Simulation summary

Ru2PtAg (P3m1) (P = 12 GPa) was studied in PET-MAD-S 1.6 (machine-learned potential), where its V/N equals 14.1 Å^3/atom.
Within GGA-PBE, Cd7Ge (P4/mmm) is found to have a V/N of 22.8 Å^3/atom.
Within GGA-PBEsol, ordered Ge0.375Si0.625 (Pmm2) (+1% equibiaxial strain in (001)) is found to have a V/N of 21.4 Å^3/atom.
Within PET-MAD-S 1.6+D3(BJ) (machine-learned potential), Br2Cl3F3 (Cm) is found to have a V/N of 22.4 Å^3/atom.